Calculations on the As_N–As_N complex in wurtzite gallium(III) nitride (total magnetization (μB): 1 for q = +1, 0 for q = 0) with HSE06 (remark: such values missed their lab check) yield a FWHM at 0 K of the luminescence from electron capture by a centre of charge +1 of 0.38 eV and a PL FWHM (0 K, hole capture, initial charge 0) of 0.33 eV.
Calculations on the W_Hf–V_O complex in monoclinic hafnia (P21/c) (on O bonded to 4 Hf at 2.20 Å on average, magnetization 1 μB per cell at charge +1 and 2 μB per cell at charge 0) with DD-r2SCAN (remark: such values missed their lab check) yield a FWHM at 0 K of the luminescence from electron capture by a centre of charge +1 of 0.50 eV.
Calculations on the C_N–V_N complex in β-silicon nitride (3-fold Si-coordinated N site (mean distance 1.74 Å) and 3-fold Si-coordinated N site (mean distance 1.74 Å), total magnetic moment 0 μB for q = -2 and 1 μB for q = -3) with HSE06 (remark: the pair isn't bound at some charges; such values missed their lab check) yield a PL FWHM (0 K, hole capture, initial charge -3) of 0.60 eV.
Calculations on the Au_Al defect in w-aluminum nitride (total magnetization (μB): 3 for q = +1, 2 for q = 0) with r2SCAN (remark: such values missed their lab check) yield a FWHM at 0 K of the luminescence from electron capture by a centre of charge +1 of 0.40 eV.